Computed values

Crystal & System & Method & Remark & Quadrupole coupling C_Q of ¹⁷O [MHz] \\
\hline
a-InGaZnO$_4$ (cooling rate 270 K/ps) & O atom (bonded to 1 In, 1 Ga and 1 Zn; 2.41 Å from the defect) at an O vacancy (charge +2; the missing O was bonded to 1 In, 1 Ga and 1 Zn; nearest metals In at 2.6 Å, Zn at 2.7 Å, Zn at 2.8 Å, Ga at 2.9 Å and In at 3.1 Å) & LAK on r2SCAN geometries & such values missed their lab check; a learned potential made the glass; includes a lasting rearrangement of the glass & 4.77 \\